{"compound": "Ti at a (11-21)[1-100] STGB in hcp Ru", "system": "number of solute atoms per unit GB area = 1.19 nm⁻²", "method": "RPBE", "remark": "the same calculation in r2SCAN missed its lab check", "segregation energy from its most stable site in bulk Ru (negative if bound) (most stable site) [eV]": -0.39}